Computed values

ScInN2 (P3m1) | DFT (LDA) | electron effective mass: 0.20 electron masses
zinc oxide (ZnO) (P42/mnm) | DFT-r2SCAN | electron effective mass: 0.20 electron masses; vs lab value: ZnO (wurtzite, P63mc): electron mass 0.28 m_e (isotropic)
NbTaLiNaO6 (R3), ε_biax = -0.75% in the (0001) plane | DFT-PBE | electron effective mass: 1.22 electron masses
Nb2SrBa3O9 (P63/mmc), -0.75% [1-100] uniaxial strain | DFT-PBEsol (remark: doubtful) | electron effective mass: 1.59 electron masses